Within transition-state theory on optB88-vdW//r²SCAN+rVV10, the reaction Mo(CO)6 → Mo(CO)5* + CO* at a full inhibitor layer of pivalic acid (bound by tBuCOOH → C5H9O2* + ½ H2; 3.9 per nm²), less one molecule per cell, on bare TiN(100) (1.78 nm² cell, gas at 10 Pa) (remark: not checked against measurements; with estimated vibrations) is found to have a lg of the reactive collision probability at the surface at 250 °C of -28.6.